Computed values

Compound	Case	Theory	Remark	Piezoelectric constant d33,f of a clamped film (along its normal) [pm/V]
Sc-substituted polar orthorhombic Hf0.5Zr0.5O2 with Sc on 6.25% of cation sites and 1.56% of the O sites vacant to compensate it	(001) thin film under -2% epitaxial strain, equal biaxial, one Hf15Zr15Sc2O63 SQS supercell, single-domain, Cartesian 1 along the longest lattice vector of the polar cell, 3 along +P with fluorite as the zero of polarization	r2SCAN meta-GGA	not checked against measurements; functionals disagree widely	-1.22
polar Pca2₁ phase of ZrO2 with 6.25 cat.% La and 6.25 cat.% Nb	(001) thin film under 0% epitaxial strain, equal biaxial, one Zr28La2Nb2O64 SQS supercell, single-domain, Cartesian 1 along the longest lattice vector of the polar cell, 3 along +P with fluorite as the zero of polarization	r²SCAN+rVV10	not checked against measurements	-5.78
Mg-substituted polar orthorhombic HfO2 with Mg on 6.25% of cation sites and 3.12% of the O sites vacant to compensate it	(001) thin film under 0% epitaxial strain, equal biaxial, one Hf30Mg2O62 SQS supercell, single-domain, Cartesian 1 along the longest lattice vector of the polar cell, 3 along +P with fluorite as the zero of polarization	DFT-LDA	not checked against measurements	-2.22
Sr-substituted polar orthorhombic Hf0.5Zr0.5O2 with Sr on 3.12% of cation sites and 1.56% of the O sites vacant to compensate it	(001) thin film under +2% epitaxial strain, equal biaxial, one Zr16Hf15SrO63 SQS supercell, single-domain, Cartesian 1 along the longest lattice vector of the polar cell, 3 along +P with fluorite as the zero of polarization	r2SCAN meta-GGA	not checked against measurements	-6.28